Simulation summary

GeO2, doped with 10^15.6 cm⁻³ Al, grown at 1000 °C with anion share 1 and 10^0 bar of hydrogen, annealed at 1000 °C by HSE (33% exact exchange) with charged-cell correction (remark: hydrogen from H2 or its compound with the anion, whichever gives it the lower chemical potential) -> EA − EV 0.692 eV
Si, doped with 10^18.7 cm⁻³ Ga, grown at 750 °C with 10^−1 bar of hydrogen, annealed at 300 °C by HSE (25% exact exchange in Si, 33% in Ge) -> EA − EV 0.0513 eV